| Formula | Symmetry | Case | Method | Remark | Result |
|---|---|---|---|---|---|
| Cu3Al4 | C2/m | (100) surface, 8.8 Å film | DFT-r2SCAN | doubtful | electronic density of states near the Fermi level (within about 0.2 eV) 0.368 states/eV per atom |
| ordered In0.5Ga0.5P0.5As0.5(11-20) surface | R3m | 4.1 Å slab | DFT-HSE06 | - | ionization potential 5.8 eV |